Calculated properties

PBEsol gives V3Re4Si (R-3m, no. 166) a logarithmically averaged phonon energy ħω_log of 21.4 meV, a clean-limit London penetration depth of 55 nm, a coherence length ξ of the defect-free superconductor of 256 nm, a superconducting gap anisotropy on the Fermi surface of 52 % and an electron–phonon coupling constant times mean square phonon energy of 315 meV².
PBEsol predicts that LiYPd2As2 (P63/mmc, no. 194) has a logarithmically averaged phonon energy ħω_log of 10.8 meV, a clean-limit London penetration depth of 55 nm, a coherence length ξ of the defect-free superconductor of 242 nm, a superconducting gap anisotropy on the Fermi surface of 57 % and an electron–phonon coupling constant times mean square phonon energy of 127 meV².
PBEsol gives BaPb (Cmcm) a logarithmically averaged phonon energy ħω_log of 6.6 meV and an electron–phonon coupling constant times mean square phonon energy of 14 meV².
PBEsol gives LiAuSn (P63/mmc, no. 194) a logarithmically averaged phonon energy ħω_log of 6.2 meV, a clean-limit London penetration depth of 39 nm, a coherence length ξ of the defect-free superconductor of 842 nm, a superconducting gap anisotropy on the Fermi surface of 75 % and an electron–phonon coupling constant times mean square phonon energy of 82 meV².
PBEsol gives Li2PdH3 (Immm, no. 71) a logarithmically averaged phonon energy ħω_log of 42.6 meV, a clean-limit London penetration depth of 47 nm, a coherence length ξ of the defect-free superconductor of 63 nm, a superconducting gap anisotropy on the Fermi surface of 91 % and an electron–phonon coupling constant times mean square phonon energy of 3260 meV².
PBEsol predicts that PbNbSe2 (P-6m2, no. 187) has a logarithmically averaged phonon energy ħω_log of 11.1 meV, a clean-limit London penetration depth of 60 nm, a coherence length ξ of the defect-free superconductor of 272 nm, a superconducting gap anisotropy on the Fermi surface of 69 % and an electron–phonon coupling constant times mean square phonon energy of 161 meV².
PBEsol gives La7Lu (Fm-3m) a logarithmically averaged phonon energy ħω_log of 7.4 meV, a clean-limit London penetration depth of 91 nm, a coherence length ξ of the defect-free superconductor of 21 nm, a superconducting gap anisotropy on the Fermi surface of 18 % and an electron–phonon coupling constant times mean square phonon energy of 81 meV².
PBEsol gives AgSeS (Pmn21) a logarithmically averaged phonon energy ħω_log of 10.6 meV, a clean-limit London penetration depth of 54 nm, a coherence length ξ of the defect-free superconductor of 379 nm, a superconducting gap anisotropy on the Fermi surface of 63 % and an electron–phonon coupling constant times mean square phonon energy of 131 meV².
PBEsol predicts that Li2RhSi (F-43m, no. 216) has a logarithmically averaged phonon energy ħω_log of 19.1 meV, a clean-limit London penetration depth of 33 nm, a coherence length ξ of the defect-free superconductor of 1248 nm and an electron–phonon coupling constant times mean square phonon energy of 323 meV².
PBEsol gives L12 Zr3Al a logarithmically averaged phonon energy ħω_log of 16.7 meV, a clean-limit London penetration depth of 62 nm, a coherence length ξ of the defect-free superconductor of 1106 nm and an electron–phonon coupling constant times mean square phonon energy of 133 meV².
PBEsol gives ZrTiAl6 (Fm-3m) a logarithmically averaged phonon energy ħω_log of 25.3 meV, a clean-limit London penetration depth of 37 nm, a coherence length ξ of the defect-free superconductor of 4297 nm and an electron–phonon coupling constant times mean square phonon energy of 281 meV².
PBEsol gives LiCa (Pm-3m, no. 221) a logarithmically averaged phonon energy ħω_log of 18.1 meV, an electron–phonon coupling constant times mean square phonon energy of 95 meV² and a thermodynamic critical field Hc at 0 K of 0 mT.
PBEsol predicts that LiNbSiAs (P4/nmm) has a logarithmically averaged phonon energy ħω_log of 25.1 meV, a clean-limit London penetration depth of 66 nm, a coherence length ξ of the defect-free superconductor of 1464 nm and an electron–phonon coupling constant times mean square phonon energy of 344 meV².
PBEsol predicts that YIr2Si2 (I4/mmm) has a logarithmically averaged phonon energy ħω_log of 20.2 meV and an electron–phonon coupling constant times mean square phonon energy of 263 meV².
PBEsol gives HgPb2 (I4/mmm) a logarithmically averaged phonon energy ħω_log of 4.4 meV, a clean-limit London penetration depth of 36 nm, a coherence length ξ of the defect-free superconductor of 233 nm, a superconducting gap anisotropy on the Fermi surface of 30 % and an electron–phonon coupling constant times mean square phonon energy of 33 meV².
PBEsol gives MoH2 (P63mc, no. 186) a logarithmically averaged phonon energy ħω_log of 24.7 meV, a clean-limit London penetration depth of 38 nm, a coherence length ξ of the defect-free superconductor of 656 nm and an electron–phonon coupling constant times mean square phonon energy of 1055 meV².